Computed values

We ran r²SCAN + Boltzmann transport with a constant mean free path on Y5Si3 [P6_3/mcm, hexagonal] (r2SCAN structure) (remark: this method missed its lab check) and found that its normal Hall coefficient at 295 K (low field along a, negative for n-type conduction) is -8.39 ×10⁻¹⁰ m³/C, its weak-field ordinary Hall constant at 295 K for a c-axis field (positive if hole-like) is -31.1 ×10⁻¹⁰ m³/C and its direction-averaged ordinary low-field Hall coefficient RH at 295 K (negative for electrons) is -16.0 ×10⁻¹⁰ m³/C.

We ran r²SCAN + Boltzmann transport with a constant mean free path on LaIr4B4 [P4_2/n, tetragonal] (r2SCAN structure) (remark: this method missed its lab check; so anisotropic that a polycrystal's value can lie far from the mean) and found that its normal Hall coefficient at 295 K (low field along a, negative for n-type conduction) is 4.17 ×10⁻¹⁰ m³/C, its weak-field ordinary Hall constant at 295 K for a c-axis field (positive if hole-like) is -35.0 ×10⁻¹⁰ m³/C and its direction-averaged ordinary low-field Hall coefficient RH at 295 K (negative for electrons) is -8.88 ×10⁻¹⁰ m³/C.

We ran LAK + Boltzmann transport with a constant mean free path on Ca3Ag8 [Im-3m] (r2SCAN structure) (remark: the same calculation in r2SCAN missed its lab check) and found that its weak-field ordinary Hall coefficient at 295 K is -4.49 ×10⁻¹⁰ m³/C.

When LaRhZn [Pnma, orthorhombic] (r2SCAN structure, axes b < a < c) is calculated with r²SCAN with spin–orbit coupling + Boltzmann transport with a constant mean free path (remark: the same calculation in r2SCAN missed its lab check; a component's sign depends on the scattering that is assumed; so anisotropic that a polycrystal's value can lie far from the mean), the normal Hall coefficient at 295 K (low field along a, negative for n-type conduction) is -7.61 ×10⁻¹⁰ m³/C, the weak-field ordinary Hall coefficient at 295 K with the magnetic field along the b axis is -1.79 ×10⁻¹⁰ m³/C, the weak-field ordinary Hall constant at 295 K for a c-axis field (positive if hole-like) is -0.411 ×10⁻¹⁰ m³/C and the direction-averaged ordinary low-field Hall coefficient RH at 295 K (negative for electrons) is -3.27 ×10⁻¹⁰ m³/C.

When CaHgPb [P63/mmc] (r2SCAN structure) is calculated with r²SCAN with spin–orbit coupling + Boltzmann transport with a constant relaxation time (remark: the same calculation in r2SCAN missed its lab check on Hall coefficients for a constant mean free path), the normal Hall coefficient at 295 K (low field along a, negative for n-type conduction) is -6.93 ×10⁻¹⁰ m³/C, the weak-field ordinary Hall constant at 295 K for a c-axis field (positive if hole-like) is -10.7 ×10⁻¹⁰ m³/C and the direction-averaged ordinary low-field Hall coefficient RH at 295 K (negative for electrons) is -8.19 ×10⁻¹⁰ m³/C.

We ran LAK + Boltzmann transport with a constant relaxation time on Y2Au2Sn [P4_2/mnm, tetragonal] (r2SCAN structure) (remark: the same calculation in r2SCAN missed its lab check on Hall coefficients for a constant mean free path; so anisotropic that a polycrystal's value can lie far from the mean) and found that its normal Hall coefficient at 295 K (low field along a, negative for n-type conduction) is -3.18 ×10⁻¹⁰ m³/C, its weak-field ordinary Hall constant at 295 K for a c-axis field (positive if hole-like) is 3.94 ×10⁻¹⁰ m³/C and its direction-averaged ordinary low-field Hall coefficient RH at 295 K (negative for electrons) is -0.803 ×10⁻¹⁰ m³/C.

We ran LAK + Boltzmann transport with a constant relaxation time on YRh2Ge2 [I4/mmm, tetragonal] (r2SCAN structure) (remark: the same calculation in r2SCAN missed its lab check on Hall coefficients for a constant mean free path; a component's sign depends on the scattering that is assumed) and found that its normal Hall coefficient at 295 K (low field along a, negative for n-type conduction) is 7.65 ×10⁻¹⁰ m³/C, its weak-field ordinary Hall constant at 295 K for a c-axis field (positive if hole-like) is 8.11 ×10⁻¹⁰ m³/C and its direction-averaged ordinary low-field Hall coefficient RH at 295 K (negative for electrons) is 7.80 ×10⁻¹⁰ m³/C.

We ran LAK + Boltzmann transport with a constant relaxation time on YCuSi [P6_3/mmc, hexagonal] (r2SCAN structure) (remark: the same calculation in r2SCAN missed its lab check on Hall coefficients for a constant mean free path; the mean Hall coefficient's sign depends on the scattering that is assumed) and found that its normal Hall coefficient at 295 K (low field along a, negative for n-type conduction) is 13.2 ×10⁻¹⁰ m³/C, its weak-field ordinary Hall constant at 295 K for a c-axis field (positive if hole-like) is 21.6 ×10⁻¹⁰ m³/C and its direction-averaged ordinary low-field Hall coefficient RH at 295 K (negative for electrons) is 16.0 ×10⁻¹⁰ m³/C.

When CaNiIn2 [Cmcm, orthorhombic] (r2SCAN structure, axes a < c < b) is calculated with r²SCAN + Boltzmann transport with a constant relaxation time (remark: this method missed its lab check on Hall coefficients for a constant mean free path; a component's sign depends on the scattering that is assumed), the normal Hall coefficient at 295 K (low field along a, negative for n-type conduction) is 0.875 ×10⁻¹⁰ m³/C, the weak-field ordinary Hall coefficient at 295 K with the magnetic field along the b axis is 3.08 ×10⁻¹⁰ m³/C, the weak-field ordinary Hall constant at 295 K for a c-axis field (positive if hole-like) is 0.064 ×10⁻¹⁰ m³/C and the direction-averaged ordinary low-field Hall coefficient RH at 295 K (negative for electrons) is 1.34 ×10⁻¹⁰ m³/C.

When CaAuGa [Pnma, orthorhombic] (r2SCAN structure, axes b < a < c) is calculated with HSE06 + Boltzmann transport with a constant mean free path (remark: the same calculation in r2SCAN missed its lab check; the mean Hall coefficient's sign depends on the scattering that is assumed), the normal Hall coefficient at 295 K (low field along a, negative for n-type conduction) is 0.024 ×10⁻¹⁰ m³/C, the weak-field ordinary Hall coefficient at 295 K with the magnetic field along the b axis is -3.76 ×10⁻¹⁰ m³/C, the weak-field ordinary Hall constant at 295 K for a c-axis field (positive if hole-like) is -4.34 ×10⁻¹⁰ m³/C and the direction-averaged ordinary low-field Hall coefficient RH at 295 K (negative for electrons) is -2.69 ×10⁻¹⁰ m³/C.

When LuAu4 [I4/m] (r2SCAN structure) is calculated with LAK + Boltzmann transport with a constant mean free path (remark: the same calculation in r2SCAN missed its lab check), the normal Hall coefficient at 295 K (low field along a, negative for n-type conduction) is 3.66 ×10⁻¹⁰ m³/C, the weak-field ordinary Hall constant at 295 K for a c-axis field (positive if hole-like) is -0.519 ×10⁻¹⁰ m³/C and the direction-averaged ordinary low-field Hall coefficient RH at 295 K (negative for electrons) is 2.27 ×10⁻¹⁰ m³/C.

We ran r²SCAN + Boltzmann transport with a constant relaxation time on cubic perovskite CaNiH3 (r2SCAN structure) (remark: this method missed its lab check on Hall coefficients for a constant mean free path) and found that its weak-field ordinary Hall coefficient at 295 K is 1.61 ×10⁻¹⁰ m³/C.

When YMgIn [P-62m, hexagonal] (r2SCAN structure) is calculated with LAK + Boltzmann transport with a constant mean free path (remark: the same calculation in r2SCAN missed its lab check; the mean Hall coefficient's sign depends on the scattering that is assumed; so anisotropic that a polycrystal's value can lie far from the mean), the normal Hall coefficient at 295 K (low field along a, negative for n-type conduction) is -36.7 ×10⁻¹⁰ m³/C, the weak-field ordinary Hall constant at 295 K for a c-axis field (positive if hole-like) is 34.5 ×10⁻¹⁰ m³/C and the direction-averaged ordinary low-field Hall coefficient RH at 295 K (negative for electrons) is -12.9 ×10⁻¹⁰ m³/C.

When B2 YIn [Pm-3m] is calculated with RPBE + Boltzmann transport with electron-phonon scattering (remark: the same calculation in r2SCAN missed its lab check on Hall coefficients for a constant mean free path), the weak-field ordinary Hall coefficient at 295 K is -8.05 ×10⁻¹⁰ m³/C and the phonon-limited Hall mobility μH at 295 K is 28 cm²/(V s).

When A15 Ta3Sn (r2SCAN structure) is calculated with PBEsol + Boltzmann transport with a constant relaxation time (remark: the same calculation in r2SCAN missed its lab check on Hall coefficients for a constant mean free path), the weak-field ordinary Hall coefficient at 295 K is 4.27 ×10⁻¹⁰ m³/C.

When Rb2SbBr6 [Fm-3m, cubic] (r2SCAN structure) is calculated with LAK + Boltzmann transport with a constant relaxation time (remark: the same calculation in r2SCAN missed its lab check on Hall coefficients for a constant mean free path; without dispersion, so weakly bound layers or chains may lie too far apart), the weak-field ordinary Hall coefficient at 295 K is -10.5 ×10⁻¹⁰ m³/C.